* Y2Sc5InN8 [P4/mmm], neutral N vacancy (next to 1 In, 4 Sc and 1 Y), 32-atom cell: HSE06 calculated width of the largest electronic gap close to EF 0.553 eV, calculated HOMO-LUMO energy gap ΔEHL 0.000 eV
* Na2PdCl6 [R-3, #148]: LDA (remark: doubtful: it includes the strain energy of another functional's geometry) formation energy -1.30 eV per atom
* YbAl2Si2 (11-20) [P-3m1, #164], 16.5 Å thick: r2SCAN (remark: doubtful) DOS within ~0.2 eV of EF 1.686 states/eV per atom
* LaIrCoO6 [P312], (11-20) surface, 10.1 Å film: r2SCAN (remark: doubtful) maximum site-projected spin moment 1.955 μ_B
* Os4Ga [I4/m, #87]: PBEsol+SOC DOS within ~0.4 eV of EF 0.938 states/eV per atom
* LiYS2 (101) [I4_1/amd, #141], 9.7 Å thick: LDA conduction band minimum below the vacuum level 3.70 eV
* SrTlO2Br (010) [P2_1/m, #11], 6.5 Å thick: HSE03 ionization potential 6.06 eV
* Ti2TaNi2Al5 (100) [P4/mbm, #127], 8.6 Å thick: PBEsol E_vac − EF 4.07 eV
* Hg3Zn4Te7 [P1, #1], In atom occupying a Zn lattice site (site 2 of 4), substituted fraction x = 1/8: PBEsol (remark: doubtful) energy of substitution 0.76 eV
* Ti3RuZn2, (101)-oriented slab, t_film ≈ 9 Å, surface ∥ parent {310}_cubic, outermost Ti → Nb: HSE06 DOS within ~0.2 eV of EF 0.371 states/eV per atom, spin polarisation in the vicinity of the Fermi level 0.76 %, maximum site-projected spin moment 1.308 μ_B
* Li3UO4 (100) [I4/mmm, #139], 6.7 Å thick: PBEsol+U+SOC (remark: doubtful: the result may owe much to the strain of another method's geometry) calculated Eg 1.24 eV
* PtTe [R-3m, #166], Se atom occupying a Pt lattice site, substituted fraction x = 1/14: mBEEF (remark: doubtful: it includes the strain energy of another functional's geometry) energy of substitution 1.75 eV
* D022 VAl3 [I4/mmm], Si substituting for V, 1 in 9: rev-vdW-DF2 (remark: doubtful: it includes the strain energy of another functional's geometry) energy of substitution 3.07 eV
* Pd7Ni5, (100)-oriented slab, thickness ≈ 11 Å: LDA E_vac − EF 5.19 eV
* GdCo2B2 (100) [I4/mmm, #139], 8.8 Å thick: PBEsol DOS within ~0.2 eV of EF 0.558 states/eV per atom, spin polarisation in the vicinity of the Fermi level 7.44 %, maximum site-projected spin moment 6.985 μ_B
* Hf3Pt2PdZnIn2 [Amm2]: r2SCAN atomic volume 18.4 Å³ per atom
* Pd3Cu5 [Cmmm, #65], neutral Pd-site vacancy (next to 10 Cu and 2 Pd), 32-site supercell, μ_Cu at the Cu-rich limit: PBEsol ΔEf 1.42 eV
* CaIr2Sn2 [P4/nmm], neutral Sn-on-Ir antisite (5-fold site), 30-atom cell, from the pure elements: PBEsol ΔEf 0.84 eV
* ZrNi8Zn3 [P3m1, #156], neutral Zr on the Ni site (site 2 of 4), 36-atom simulation cell, with respect to the elemental phases: PBEsol ΔEf -0.56 eV
* Ti6CuGa2 (10-10) [P-62m, #189], 18.8 Å thick: r2SCAN nearest-neighbor distance averaged over all atoms 2.623 angstrom, film thickness measured between the outermost atomic centers 17.45 angstrom, smallest interatomic separation 2.491 angstrom
* TaRuRh2 [P4/mmm], Ir substituting for Ru, 1 in 8: PBEsol energy of substitution -0.70 eV
* Ba2Zn2SiSn [P-6m2, #187], K atom occupying a Ba lattice site, substituted fraction x = 1/8: r2SCAN DOS within ~0.4 eV of EF 0.282 states/eV per atom
* Ti2TaMo2 [R-3m, #166]: EAM (force field) (remark: without LO-TO splitting) highest phonon wavenumber at q = 0 (without LO–TO splitting) 279 cm^-1
* NaFeP (101) [P4/nmm, #129], 9.8 Å thick: WC (remark: doubtful: it includes the strain energy of another functional's geometry) surface energy 1.62 J/m^2
* Mo2Ge3 (001) [C2/m, #12], 8.0 Å thick: PBEsol E_vac − EF 4.68 eV
* SrAl4Ga2 [Pmm2, #25]: r2SCAN-L (remark: doubtful: it includes the strain energy of another functional's geometry) formation energy -0.19 eV per atom
* gamma-ZrH (101), 5.4 Å thick: r2SCAN film thickness measured between the outermost atomic centers 4.365 angstrom, smallest interatomic separation 2.016 angstrom
* La5Cu2Bi [I4/mcm, #140], Sb atom occupying a Bi lattice site, substituted fraction x = 1/4: PBEsol energy of substitution -0.46 eV
* Sc2Pd2Ag [P4/mbm, #127], neutral Sc on the Ag site, 30-atom supercell: optB88-vdW DOS within ~0.4 eV of EF 0.733 states/eV per atom
* BaIn4Ga3 [P4/mmm, #123], Sr atom occupying a Ba lattice site, substituted fraction x = 1/4: HSE06 DOS within ~0.4 eV of EF 0.291 states/eV per atom
* ZrAgAl [Cmcm], (001) surface, 10.8 Å film: r2SCAN surface energy 1.52 J/m^2
* Ga5PSb4 [I-4, #82]: optB86b-vdW calculated width of the largest electronic gap close to EF 0.204 eV, calculated HOMO-LUMO energy gap ΔEHL 0.204 eV